PBE predicts that the (0001) surface of beta-Si3N4 (P63/m) (5.8 Å film) has an ionization energy of 6.30 eV. r2SCAN gives Ag substituting for Au in AuBe (P213) (1 in 16) (remark: doubtful) a substitution energy of 0.56 eV. PBEsol gives Ni at the Co position (13-fold site) in intermetallic Fe5Co4Pt (P4/mmm) (25% Ni) a density of states within about 0.4 eV of the Fermi level of 0.920 states/eV per atom, a spin polarisation near the Fermi level of -56.72 %, a net spin moment of the cell of 19.73 μB and a largest spin moment on one atom of 2.803 μB. MACE-MPA-0 (machine-learned potential) predicts that Zr at the Hf position in hafnium niobium carbide HfNb3C4 (R-3m) (1 in 4) has a substitution energy of 0.30 eV. PBE predicts that CeFeSi (P4/nmm) has a net moment of 0.11 μB/atom. PBE+D4 gives theta-Al2O3(100) (5.8 Å film) (remark: doubtful: it includes the strain energy of another functional's geometry) a surface energy of 0.90 J/m2. Measurements on Al2O3 (phase not stated) find a mean surface energy of 0.905 J/m² (polycrystal). HSE03 predicts that the titanium tungsten oxide TiWO5 (Pmn21) has a calculated smallest direct gap of 2.961 eV. PBEsol predicts that the manganese magnesium carbide Mn3MgC (Pm-3m) (remark: doubtful) has an elastic Debye temperature of 512.0 K. revTPSS predicts that the (001) surface plane of tin sulfide SnS2 (Fd-3m) (7.8 Å film) (remark: doubtful: it includes the strain energy of another functional's geometry) has a surface energy of 0.34 J/m2. PBEsol gives TaNbRu2 (P4/mmm) a density of states within about 0.2 eV of the Fermi level of 0.874 states/eV per atom. PBE gives Hf at the Ta position (site 3 of 3) in tantalum niobium carbide Ta5NbC6 (P2/m) (1 in 10) a lattice constant a of 5.503 Å, a lattice constant b of 3.176 Å, a lattice constant c of 7.777 Å, a mean distance from the doped site to its 6 nearest neighbours of 2.273 Å and a change in volume per atom of 0.807 %. AM05 gives Al substituting for Mg in Mg4SnSiO8 (F-43m) (1 in 8) (remark: doubtful: it includes the strain energy of another functional's geometry) a substitution energy of 0.90 eV. HSEsol gives HP3-SiS2(110) (7.8 Å film) an electron affinity of 4.16 eV. RPBE gives a neutral missing Ti atom in tantalum titanium carbide Ta3TiC4 (P4/mmm) (32-atom cell, from the pure elements) (remark: doubtful: it includes the strain energy of another functional's geometry) a defect formation energy of 5.35 eV. PET-OMat-S (machine-learned potential) predicts that intermetallic Fe3CoPdNi(010) (Cm) (5.4 Å film) has a surface energy of 2.18 J/m2. PBE+D3(BJ) predicts that GaIn3O6 (Cm) has a mean electron mass of 0.17 m_e.